DFT results

DFT-PBEsol predicts that the band of the antisymmetric Mo-F stretch of F bonded to Mo and Ru (the higher in wavenumber of 2 such; one mode per cell) at the reacting site after the step MoF6 → MoF5* + F* on bare (0001)-oriented Ru (computational cell 1.0 nm² in area) (remark: the product may have lower forms) has an average interatomic distance in the bonds that stretch of 1.996 Å.
r2SCAN+rVV10 predicts that the band of the O-H stretch of OH bonded to Si (2 modes per cell) at the reacting site before the step O-H* + SiMe3(OMe) → O-SiMe2(OMe)* + CH4 on amorphous SiO2 with 4.1 OH/nm² (computational cell 1.5 nm² in area) (remark: one small patch, and a learned potential made the glass) has an average interatomic distance in the bonds that stretch of 0.960 Å and a Cartesian interatomic force constant along the bond of 50.7 eV/Å².
rev-vdW-DF2 gives the band of the Zn-O stretch of O bonded to Ga, In and Zn (mixed with the In-O stretch of O bonded to Ga, In and Zn; skeletal bend at Ga bonded to five O; one mode per cell) at the reacting site before the step O-H* + O-ZnEt* → (O)2Zn* + C2H6 (earlier: ZnEt2 binds at O-H and loses Et as C2H6) on amorphous InGaZnO4 with 6.9 OH/nm² (computational cell 1.2 nm² in area) (remark: one small patch, and a learned potential made the glass) an average interatomic distance in the bonds that stretch of 1.882 Å.
DFT-PBEsol predicts that the band of the Hf-F stretch of F bonded to two Hf (mixed with the skeletal bend at Hf bonded to four F and three O; skeletal bend at Hf bonded to three F and four O; the lower in wavenumber of 2 such; 3 modes per cell) on fluorinated monoclinic HfO2(-111), with 18.3 F per nm² (computational cell 1.3 nm² in area) has an average interatomic distance in the bonds that stretch of 2.294 Å.
rev-vdW-DF2 predicts that the band of the antisymmetric Mo-O stretch of O bonded to Mo (one mode per cell) at the reacting site after the step O-H* + O-MoO2Cl* → (O)2MoO2* + HCl (earlier: MoO2Cl2 binds at O-H and loses Cl as HCl) on (2×1)-reconstructed Si(100) surface with each dimer capped by one OH and one H and all OH on the same side of the row (computational cell 1.2 nm² in area) (remark: the product may have lower forms) has an average interatomic distance in the bonds that stretch of 1.714 Å.
DFT-PBEsol predicts that the band of the symmetric Si-Cl stretch of Cl bonded to Si (mixed with the skeletal bend at SiH bonded to two Cl and N; one mode per cell) at the reacting site after the step N-H* + SiHCl3 → N-SiHCl2* + HCl on β-Si3N4(0001) surface terminated with 6.0 NH2 and 6.0 NH per nm² (computational cell 1.5 nm² in area) (remark: the product may have lower forms) has an average interatomic distance in the bonds that stretch of 2.074 Å.
r2SCAN+rVV10 predicts that the band of the C-H stretch of CH3 bonded to N (the higher in wavenumber of 2 such; 2 modes per cell) at the reacting site after the step SiMe3* → SiMe2* + Me* (earlier: SiMe3(NMe2) dissociates at its bond to NMe2) on bare (111)-oriented Ir (computational cell 1.0 nm² in area) (remark: the product may have lower forms) has an average interatomic distance in the bonds that stretch of 1.097 Å and a Cartesian interatomic force constant along the bond of 28.8 eV/Å².
r2SCAN+rVV10 gives the band of the symmetric C-H stretch of CH3 bonded to N (one mode per cell) at the reacting site after the step SiMe3(NMe2) → SiMe3* + NMe2* on Mo(110) with O occupying threefold hollows at half-monolayer coverage, (2×1) (computational cell 1.1 nm² in area) (remark: the product may have lower forms) an average interatomic distance in the bonds that stretch of 1.095 Å and a Cartesian interatomic force constant along the bond of 28.8 eV/Å².
r2SCAN+rVV10 gives the band of the O-H stretch of OH bonded to Ga (the higher in wavenumber of 2 such; one mode per cell) at the reacting site after the step O-H* + SiMe3(NMe2) → O-SiMe3* + HNMe2 on GaAs(110), with one OH on each top Ga and one H on each top As (1.4 nm² cell) (remark: the product may have lower forms) an average interatomic distance in the bonds that stretch of 0.963 Å and a Cartesian interatomic force constant along the bond of 49.5 eV/Å².
rev-vdW-DF2 predicts that the band of the C-O stretch of O bonded to C and W (one mode per cell) at the reacting site after the step Mo(CO)6 → Mo(CO)5* + CO* on bare W(110) (1.1 nm² cell) (remark: the product may have lower forms) has an average interatomic distance in the bonds that stretch of 1.314 Å.
HSE06-D3(BJ) gives the band of the antisymmetric N-C stretch of CH3 bonded to N (the highest in wavenumber of 3 such; one mode per cell) at the reacting site after the step Hf(NMe2)4 → Hf(NMe2)3* + NMe2* on pristine AlN(10-10) (computational cell 0.9 nm² in area) (remark: the product may have lower forms) an average interatomic distance in the bonds that stretch of 1.437 Å.
DFT-PBEsol gives the band of the Mo-O stretch of O bonded to Mo and three Ti (mixed with the symmetric Ti-O stretch of O bonded to Mo and three Ti; one mode per cell) at the reacting site after the step O-H* + MoO2Cl2 → O-MoO2Cl* + HCl on O-capped TiN(111), 1 ML O at next-layer N sites, H on one O in three (computational cell 0.9 nm² in area) (remark: an idealized termination; the product may have lower forms) an average interatomic distance in the bonds that stretch of 1.900 Å.
r2SCAN+rVV10 gives the band of the Ge-S stretch of SH bonded to Ge (2 modes per cell) at the reacting site after the step S-H* + Hf(NMe2)4 → S-Hf(NMe2)3* + HNMe2 on (2×1)-reconstructed Ge(100) surface with each dimer capped by one SH and one H and all SH on the same side of the row (computational cell 1.3 nm² in area) (remark: the product may have lower forms) an average interatomic distance in the bonds that stretch of 2.250 Å and a Cartesian interatomic force constant along the bond of 9.9 eV/Å².